Computed values

compound & system & method & remark & result \\
\hline
Mo replacing Co at the Σ11 (113)[1-10] STGB in fluorite-structure CoSi2 & areal solute density 1/0.94 nm⁻² & RPBE & not checked against measurements & minimum segregation energy over all sites, relative to a substitutional site in bulk CoSi2 (negative if bound) -1.51 eV \\
Al replacing Si at the coincidence-lattice interface between Ru(0001) and Si-terminated CoSi2(111) & substituting on the most open Si site, one solute atom per 0.86 nm², matched at 7:13 surface cells, rotated by 5.2°, Ru strained by 2% and 2% & r2SCAN & not checked against measurements; an idealized interface, with no sites tried inside the Ru & segregation energy relative to a substitutional site in bulk CoSi2 (negative = favorable segregation) -0.32 eV \\
S substituting for Co at the coincidence interface of Si-terminated CoSi2(111) with N-terminated WC-type TaN(0001) & substituting for Co 1.9 Å from the interface plane, one solute atom per 0.86 nm², matched at 7:12 surface cells, rotated by 10.9°, TaN strained by -2.2% and -2.2% & r2SCAN & not checked against measurements; an idealized interface, with no sites tried inside the TaN; a lower structure may exist; the clean interface may be only metastable & segregation energy relative to a substitutional site in bulk CoSi2 (negative = favorable segregation) -1.07 eV \\
Cl substituting for Co at the coincidence interface of Si-terminated CoSi2(111) with β-Si3N4(0001) & areal solute density 1/0.49 nm⁻², commensurate 4:1 surface cells, θ = 0°, ε(Si3N4) = -1.2%, -1.2% & r2SCAN & not checked against measurements; an idealized interface, with no sites tried inside the Si3N4; the solute relaxes over 1 Å off that site & minimum segregation energy over all sites, relative to a substitutional site in bulk CoSi2 (negative if bound) -1.38 eV \\